{"formula": "F at the Σ13 (510)[001] symmetric tilt grain boundary in bcc W", "case": "most stable site, one solute atom per 0.77 nm²", "xc": "r2SCAN meta-GGA", "smallest F-W spacing around the F solute [angstrom]": 2.11, "Bader partial charge of the F impurity atom [e]": -0.83, "Voronoi polyhedral volume of the F solute atom [Å^3]": 14.9}